crystal, symmetry, method, result
Zn2P3Cl, C2/c, r2SCAN + SOC, valence-band spin splitting 0.00 meV; valence-band spin-splitting constant 0.00 eV Å; conduction-band spin splitting 0.00 meV; conduction-band spin-splitting coefficient α 0.00 eV Å
C9H13CuN4S4, P-1, r2SCAN + SOC, valence-band spin splitting 0.00 meV; valence-band spin-splitting constant 0.00 eV Å; conduction-band spin splitting 0.00 meV; conduction-band spin-splitting coefficient α 0.00 eV Å
potassium triiodomercurate, Pna2_1, r2SCAN + SOC, valence-band spin splitting 0.00 meV; valence-band spin-splitting constant 0.07 eV Å; conduction-band spin splitting 0.00 meV; conduction-band spin-splitting coefficient α 0.15 eV Å
Rb2KInBr4, P2/m, r2SCAN + SOC, valence-band spin splitting 0.00 meV; valence-band spin-splitting constant 0.00 eV Å; conduction-band spin splitting 0.00 meV; conduction-band spin-splitting coefficient α 0.00 eV Å
Rb2MgSnTe4, I-42m, r2SCAN + SOC, valence-band spin splitting 0.00 meV; conduction-band spin splitting 0.00 meV; conduction-band spin-splitting coefficient α 0.08 eV Å
Tl2SbF5, Cmcm, r2SCAN + SOC, valence-band spin splitting 0.00 meV; valence-band spin-splitting constant 0.00 eV Å; conduction-band spin splitting 0.00 meV; conduction-band spin-splitting coefficient α 0.00 eV Å
barium carbonate, C2/c, r2SCAN + SOC, valence-band spin splitting 0.00 meV; valence-band spin-splitting constant 0.00 eV Å; conduction-band spin splitting 0.00 meV; conduction-band spin-splitting coefficient α 0.00 eV Å
K2CaMgF6, P4/mmm, r2SCAN + SOC, valence-band spin splitting 0.00 meV; valence-band spin-splitting constant 0.00 eV Å; conduction-band spin splitting 0.00 meV; conduction-band spin-splitting coefficient α 0.00 eV Å
LiP4N7, C2/c, r2SCAN + SOC, valence-band spin splitting 0.00 meV; valence-band spin-splitting constant 0.00 eV Å; conduction-band spin splitting 0.00 meV; conduction-band spin-splitting coefficient α 0.00 eV Å
Cs2Hg3Sn2S8, P-1, r2SCAN + SOC, valence-band spin splitting 0.00 meV; valence-band spin-splitting constant 0.00 eV Å; conduction-band spin splitting 0.00 meV; conduction-band spin-splitting coefficient α 0.00 eV Å
Ba6As2NBr3, C2/m, r2SCAN + SOC, valence-band spin splitting 0.00 meV; valence-band spin-splitting constant 0.00 eV Å; conduction-band spin splitting 0.00 meV; conduction-band spin-splitting coefficient α 0.00 eV Å
C26H28N4O10, P-1, r2SCAN + SOC, valence-band spin splitting 0.00 meV; valence-band spin-splitting constant 0.00 eV Å; conduction-band spin splitting 0.00 meV; conduction-band spin-splitting coefficient α 0.00 eV Å
Cs6Br3ClF2, C2/m, r2SCAN + SOC, valence-band spin splitting 0.00 meV; valence-band spin-splitting constant 0.00 eV Å; conduction-band spin splitting 0.00 meV; conduction-band spin-splitting coefficient α 0.00 eV Å
Li2SrCaSb2, P-3m1, r2SCAN + SOC, valence-band spin splitting 0.00 meV; valence-band spin-splitting constant 0.00 eV Å; conduction-band spin splitting 0.00 meV; conduction-band spin-splitting coefficient α 0.00 eV Å
Ca3Cd(CO3)4, R32, r2SCAN + SOC, valence-band spin splitting 0.00 meV; conduction-band spin splitting 0.00 meV
NaRaBS3, C2/m, r2SCAN + SOC, valence-band spin splitting 0.00 meV; valence-band spin-splitting constant 0.00 eV Å; conduction-band spin splitting 0.00 meV; conduction-band spin-splitting coefficient α 0.00 eV Å
CaY2Si3O10, P-1, r2SCAN + SOC, valence-band spin splitting 0.00 meV; valence-band spin-splitting constant 0.00 eV Å; conduction-band spin splitting 0.00 meV; conduction-band spin-splitting coefficient α 0.00 eV Å
Rb2CuCl3, Pnma, r2SCAN + SOC, valence-band spin splitting 0.00 meV; valence-band spin-splitting constant 0.00 eV Å; conduction-band spin splitting 0.00 meV; conduction-band spin-splitting coefficient α 0.00 eV Å
TlBi(SeO4)2, R-3, r2SCAN + SOC, valence-band spin splitting 0.00 meV; valence-band spin-splitting constant 0.00 eV Å; conduction-band spin splitting 0.00 meV; conduction-band spin-splitting coefficient α 0.00 eV Å
AuNbF10, P-1, r2SCAN + SOC, valence-band spin splitting 0.00 meV; valence-band spin-splitting constant 0.00 eV Å; conduction-band spin splitting 0.00 meV; conduction-band spin-splitting coefficient α 0.00 eV Å
YO(NO3), Aem2, r2SCAN + SOC, valence-band spin splitting 0.00 meV; conduction-band spin splitting 0.00 meV
CsS2AtO8, C2/m, r2SCAN + SOC, valence-band spin splitting 0.00 meV; valence-band spin-splitting constant 0.00 eV Å; conduction-band spin splitting 0.00 meV; conduction-band spin-splitting coefficient α 0.00 eV Å
RbKReH9, Pnma, r2SCAN + SOC, valence-band spin splitting 0.00 meV; valence-band spin-splitting constant 0.00 eV Å; conduction-band spin splitting 0.00 meV; conduction-band spin-splitting coefficient α 0.00 eV Å
AlSiP3, Pnma, r2SCAN + SOC, valence-band spin splitting 0.00 meV; valence-band spin-splitting constant 0.00 eV Å; conduction-band spin splitting 0.00 meV; conduction-band spin-splitting coefficient α 0.00 eV Å
C15H10F3NO2, P2_1, r2SCAN + SOC, valence-band spin splitting 0.00 meV; conduction-band spin splitting 0.00 meV
KNa2GaI4, P2/m, r2SCAN + SOC, valence-band spin splitting 0.00 meV; valence-band spin-splitting constant 0.00 eV Å; conduction-band spin splitting 0.00 meV; conduction-band spin-splitting coefficient α 0.00 eV Å
Sr3ZnSb2O9, P-3m1, r2SCAN + SOC, valence-band spin splitting 0.00 meV; valence-band spin-splitting constant 0.00 eV Å; conduction-band spin splitting 0.00 meV; conduction-band spin-splitting coefficient α 0.00 eV Å
KBaNbS4, Pnma, r2SCAN + SOC, valence-band spin splitting 0.00 meV; valence-band spin-splitting constant 0.00 eV Å; conduction-band spin splitting 0.00 meV; conduction-band spin-splitting coefficient α 0.00 eV Å
InTaTeO5(TeO3), Pca21, r2SCAN + SOC, valence-band spin splitting 0.00 meV; conduction-band spin splitting 0.00 meV; conduction-band spin-splitting coefficient α 0.13 eV Å
C17H15BrO3, P-1, r2SCAN + SOC, valence-band spin splitting 0.00 meV; valence-band spin-splitting constant 0.00 eV Å; conduction-band spin splitting 0.00 meV; conduction-band spin-splitting coefficient α 0.00 eV Å
NaTlO, Pmmn, r2SCAN + SOC, valence-band spin splitting 0.00 meV; valence-band spin-splitting constant 0.00 eV Å; conduction-band spin splitting 0.00 meV; conduction-band spin-splitting coefficient α 0.00 eV Å
CsAc(SO4)2, P2_1/m, r2SCAN + SOC, valence-band spin splitting 0.00 meV; valence-band spin-splitting constant 0.00 eV Å; conduction-band spin splitting 0.00 meV; conduction-band spin-splitting coefficient α 0.00 eV Å